1. SnMo$_3$SiN$_5$ (space group P2/m): r2SCAN+rVV10 volume 12.2 Å3/atom